Computed values

A C atom (in a molecule with no bond to the surface; bonded to N and 3 C) of intact adsorbed tBuNHNH2 on (101) surface of α-cristobalite SiO2 with a single-silanol density of 4.9 nm⁻² (surface coverage 0.61 nm⁻²) was studied in HSE06 ΔSCF on r²SCAN+rVV10 geometries (remark: its lab check passed, but had no case like this), where its C 1s binding energy (referenced to the vacuum level of the adsorbate-free surface, calibrated to one measured line) equals 292.12 eV.
Within rev-vdW-DF2, the band of the antisymmetric Hf-O stretch of O bonded to three Hf (mixed with the bend of OH bonded to two Hf; the highest in wavenumber of 3 such; one mode per cell) at the reacting site after the step O-H* + O-HfCl3* → (O)2HfCl2* + HCl (earlier: HfCl4 binds at O-H and loses Cl as HCl; one surface proton had also moved) on hydroxylated m-HfO2(001) (7.6 μ-OH per nm²) (simulation cell of 1.1 nm²) (remark: such values missed their lab check in r2SCAN+rVV10; the product may have lower forms) is found to have a harmonic frequency of 733 cm⁻¹.